Simulation summary

Compound; Space group; Case; Functional; Remark; Result; experimental value
2H-MoSe2 (P63/mmc) with Cl on 1% of the Se sites (3.2×10²⁰ cm⁻³); -; bulk layered crystal, periodic array of neutral dopants, at the undoped r2SCAN+rVV10 lattice, site symmetry 3m, no spin-orbit coupling; r2SCAN on r2SCAN+rVV10 geometries; "the same calculation in HSE06 missed its lab check; another form is close in energy, and other methods may prefer it; the sampled k-points may miss some valleys"; "optical mass m_opt with the donors replaced by host atoms and jellium at the same free-electron count 0.636 m₀; Drude plasma frequency of the pristine host with the same electron concentration and a uniform compensating background 0.837 eV"; -
zincblende SiGe; -; silver-on-silicon substitution, an ordered alloy, net spin 2 μB at charge +1 and 1 μB at charge 0; HSE06; "the spin is unsure; such energies were too low in their lab check"; "vertical emission energy for radiative electron capture at charge state +1 0.86 eV; vertical optical transition energy for electron ionization at q = 0 0.96 eV; vertical optical emission energy, defect to valence band, charge 0 before capture 0.13 eV; Franck-Condon photoionization energy for hole release from charge +1 0.23 eV"; -
cubic CdTe; -; phosphorus-on-tellurium substitution; r2SCAN+rVV10 with HSE06 band edges + a hydrogenic model with r2SCAN's band mass; "spin-orbit coupling matters here, and is left out; this method missed its lab check"; "trap level Et − Ev (0/-) 0.07 eV; trap depth Ec − Et (0/-) 1.50 eV"; CdTe (F-43m): defect level above the valence band 68.2 meV (for P, acceptor, photoluminescence)
amorphous indium gallium zinc oxide with an atomic ratio of In:Ga:Zn = 3:1:1; -; O atom (neighbours In at 2.05 Å (which has 6 O), In at 2.12 Å (6 O), In at 2.15 Å (6 O), In at 2.53 Å (6 O)), defect-free, quenched sample 7, 1 eV broadening, energy scale calibrated to ZnO's measured peak; LAK with a full core hole on r2SCAN geometries; "such values missed their lab check; a learned potential made the glass"; "X-ray absorption onset E_onset at the O K edge (0.25 Mb criterion) 531.75 eV; centroid energy of the O K-edge absorption spectrum between 528 and 548 eV 538.47 eV; O K-edge XAS peak position (1st of 2 peaks) 533.4 eV; O K-edge NEXAFS peak energy (2nd peak out of 2) 539.4 eV"; -
Pd2Si; P-62m; Ca migration by the vacancy mechanism, on Pd's site, paired with a vacancy of Pd; r²SCAN; -; "net atomic charge of Ca from Bader analysis, lowest-energy state 1.40 e; magnetic moment of the calcium atom in the minimum-energy configuration 0 μB; relaxation volume Ω_rel of the lowest-energy state 10.0 Å³; closest Ca-Pd contact in the lowest-energy structure 2.85 Å; closest Ca-Si contact in the lowest-energy structure 2.97 Å"; -
reaction SiI* + H* → HI* + Si* on Si-terminated TaSi2(10-12) precovered with 7.9 Si per nm²; -; 1.53 nm² cell; rev-vdW-DF2; "this method missed its lab check on clean surfaces' barriers; the clean surface's value is doubtful"; ΔEa,app (covered − clean), with gas-phase reference states -0.10 eV; -
bare TiN(100); -; "surface Ti atom (bonded to 5 N, and to In of the adsorbate; 0.1 Å below the adsorbate-free surface's top heavy atom; one of 2 alike) beside the adsorbed product of the step InMe2* → InMe* + Me* (earlier: InMe3 dissociates at its bond to Me), coverage 0.86 per nm²"; RPBE ΔSCF on r2SCAN+rVV10 geometries; "its lab check passed, but had no case like this; the program warned about the relaxation's electronic state; its calibration, in a metal, may not carry over; the product may have lower forms"; binding energy of the Ti 2p3/2 photoemission line (zero at the Fermi level, calibrated using one measured line) 454.70 eV; -
AlP (F-43m) with S on 1.56% of the P sites (3.8×10²⁰ cm⁻³); -; periodic array of neutral dopants, at the undoped r2SCAN lattice, no spin-orbit coupling; r²SCAN; the same calculation in HSE06 missed its lab check; calculated dopant-induced band-gap change ΔEg between host-derived band edges -0.006 eV; -
the reaction Ru(C6H6)(chd)* + O* → Ru(cyclo[CCHCHCHCHCH])(chd)* + OH* on Ru(10-15) precovered with 5.9 O per nm²; -; 1.69 nm² cell, chd: 1,3-cyclohexadiene; r2SCAN+rVV10//rev-vdW-DF2; "the same calculation in rev-vdW-DF2 missed its lab check on clean surfaces' barriers; the layer rearranges into a higher form than its reference, and a lower one may exist; an adsorbate's ring lies on the surface, and has nearly left its metal; the search may have missed a lower arrangement of the layer"; activation barrier with respect to the separately adsorbed reactants 1.28 eV; -
wurtzite BeO; P63mc; interstitial chromium atom; DD-RSH-CAM; "a lower state may be missing; less sure for a partly filled d or f shell; the carriers may be the host's own; a charge may not be stable; the host's gap may be too wide; this method missed its lab check"; "trap level Et − Ev (4+/3+) 0.31 eV; trap depth Ec − Et (4+/3+) 11.35 eV"; -
F loss from MoF4* to give MoF3* and F* on the Si-terminated (110) facet of Mo3Si already carrying 17.7 Si adatoms per nm²; -; 1.35 nm² cell; harmonic transition-state theory on optB88-vdW//rev-vdW-DF2; "the same calculation in rev-vdW-DF2 missed its lab check on clean surfaces' barriers; an adsorbed state may be short-lived; the surface itself rearranges; the search may have missed a lower arrangement of the layer; no saddle, as the path falls straight to the products"; log10 of the reverse rate constant in s⁻¹ at 300 °C, per site at unit coverages 2.0; -
amorphous indium gallium zinc oxide with an atomic ratio of In:Ga:Zn = 3:2:1; -; "O atom (bonded to 3 In and 1 Ga; 2.74 Å from the defect) at an O vacancy holding one H (charge +1; as H on metal; the missing O was bonded to 3 In and 1 Ga; nearest metals In at 2.1 Å, In at 2.3 Å, In at 2.3 Å, Ga at 2.4 Å and Ga at 3.7 Å)"; HSE06 on r2SCAN geometries; "such values missed their lab check; a learned potential made the glass"; oxygen-17 quadrupolar coupling C_Q -1.71 MHz; -
a shorted capacitor of wurtzite Al0.67Sc0.33N (0001) between Mo(110) electrodes; -; 8 cation planes thick, ordered alloy with zigzag chains of the rarer cation, bcc Mo strained to fit the film, single domain, with 1/3 F added for each outermost cation at its top interface, polarized toward the top interface; TASK on r2SCAN+rVV10 geometries; not checked against measurements; out-of-plane E-field in the film (negative if depolarizing) 2.3 MV/cm; -
interstitial Zn near the interface of amorphous SiO2 on amorphous InGaZnO4 (model 2); -; 0.7 Å into the amorphous SiO2 from interface 1, bonded to 4 O at charge +2, bonded to 4 O at charge 0, Fermi level at the VBM of amorphous InGaZnO4, against hcp Zn; HSE06; "one site in one model; includes a wider rearrangement of the stack; a hybrid's energy for a metal is a doubtful reference; not checked against measurements"; formation energy (q = 0) -0.14 eV; -
monoclinic HfO2; P21/c; Sr on Hf's site next to Ti on Hf's site, charge -1, spin 1/2, about C1 symmetry, nucleus: Sr with 7 O at 2.27 to 2.55 Å, part of the defect, 4.45 Å from the atom with the most spin; HSE06; "this charge is never the stable one; the sign means little, as η is near 1"; "⁸⁷Sr quadrupolar coupling constant CQ 85.5 MHz; quadrupolar asymmetry parameter ηQ 0.99"; -
a C vacancy near the interface of nitrided SiO2 on the polar faces of 4H-SiC; -; 3.2 Å into the 4H-SiC from interface 2, the C face, (000-1), of 4H-SiC against nitrided SiO2, at a site bonded to 4 Si; HISS; "one site in one model; shallow levels aren't counted; includes a wider rearrangement of the stack; the carrier is trapped on other atoms nearby; involves a charge that breaks a bond of the interface's own"; "favored charge state with the Fermi energy at the 4H-SiC VBM 2 e; q(EF = EC), 4H-SiC -2 e"; -
hydroxylated α-Al2O3(0001), with 5.1 terminal OH and 5.1 bridging OH per nm²; -; recoil ejection of OH from the surface, kick along the outward normal to the group OH as a whole, which has 1 O-Al bond to the surface and whose O lies 0.61 Å below the highest atom, 1.37 nm² cell at 0 K, one trajectory after a recoil of 6.835 eV; r2SCAN molecular dynamics; -; "sphere-integrated magnetic moment on the OH fragment after 6.39 fs 0.00 μB; sphere-integrated magnetic moment on the OH fragment after 14.08 fs 0.00 μB; sphere-integrated magnetic moment on the OH fragment after 23.03 fs 0.00 μB; sphere-integrated magnetic moment on the OH fragment after 36.53 fs 0.54 μB; sphere-integrated magnetic moment on the OH fragment after 51.53 fs 0.61 μB"; -
amorphous indium gallium zinc oxide with an atomic ratio of In:Ga:Zn = 1:3:2; -; "O atom (bonded to 2 Ga and 1 Zn; 3.71 Å from the defect) at an O vacancy (charge +2; the missing O was bonded to 3 Ga and 1 Zn; nearest metals Ga at 2.1 Å, Ga at 2.3 Å, Ga at 2.3 Å, Zn at 2.4 Å and Ga at 3.0 Å)"; HSE06 on r2SCAN geometries; "such values missed their lab check; a learned potential made the glass"; oxygen-17 quadrupolar coupling C_Q 5.92 MHz; -
solid In2(C7H17N2O)2(Me)4 (C7H17N2O has SMILES CN(C)CC([O-])CN(C)C); -; molecular crystal, space group P-1, 1 formula unit per primitive cell, an ordered model of a disordered crystal; r2SCAN+rVV10//rev-vdW-DF2; "the same calculation in rev-vdW-DF2 missed its lab check on differences between like compounds; melting and decomposition are ignored; a very soft mode may overstate the entropy and pressure"; "log10 of the 150 °C saturation vapor pressure in Pa -1.1; log10 of the 200 °C saturation vapor pressure in Pa 0.8"; -
*SiH4 → *SiH3 + *H on Mo(321) predosed with iodine to 6.3 atoms nm⁻²; -; 1.11 nm² cell; RPBE//rev-vdW-DF2; "an adsorbed state may be short-lived; it may split as it lands"; transition-state energy relative to the adsorbed reactant 0.02 eV; -
the reaction Al(N(CH3)2)I2* → AlI2* + N(CH3)2* on Al-terminated D023-ZrAl3(110); -; -; RPBE//rev-vdW-DF2; this method puts whole depositions too far uphill; energy change of the surface reaction, each species adsorbed on its own -0.32 eV; -
zircon-type HfSiO4; -; defect pair of a silicon-on-hafnium antisite and an interstitial hydrogen atom, in its lowest form at each charge; HSE06; "the supercell may bias an open shell's anisotropy; not checked against measurements"; "rate of change of the formation energy with equibiaxial tensile strain in (001), charge +2, Fermi level at the top of the valence band 243 meV/%; rate of change of the formation energy with uniaxial-stress tensile strain along [100], q = +2, Fermi energy at the valence band edge, lowest value over orientations 36 meV/%; formation energy change per unit tensile strain under [100] uniaxial stress, highest value over orientations, q = +2, EF at the valence band maximum 196 meV/%"; -
w-AlN; -; defect pair of an oxygen-on-nitrogen substitution and a silicon-on-aluminum substitution, charge -1, spin 1/2, about Cs symmetry, nucleus: N with 4 Al at 1.88 to 1.90 Å, 3.62 Å from the atom with the most spin, mean of 2 alike; r2SCAN on HSE06 geometries; -; "quadrupolar coupling constant CQ for nitrogen-14 -0.21 MHz; Voronoi spin population of the atom 0.035 electrons"; -
SiHOC(CF3)(CHC(CF3)(O)) adsorbed on the Rh(100) surface; -; -; rev-vdW-DF2; some starts fell apart, so it may be short-lived; "q_Bader(ads) -0.28 e; adsorption-induced work function change at a coverage of one adsorbate per 1.82 nm² 0.25 eV; highest harmonic vibrational frequency of the adsorbate 2988 cm^-1"; -